the reaction CH3NH* → CH2NH* + H* on Pt(111) was studied in harmonic transition-state theory on r2SCAN+rVV10//rev-vdW-DF2 (remark: the same calculation in rev-vdW-DF2 missed its lab check on barriers), where its log10(k$_f$/s⁻¹) at 200 °C equals 7.6, its log10(k$_f$/s⁻¹) at 300 °C equals 8.6, its log10(k$_f$/s⁻¹) at 400 °C equals 9.3 and its log₁₀(k_−1/s⁻¹), reverse step, per site with θ = 1 for each reacting adsorbate, T = 300 °C equals 4.5.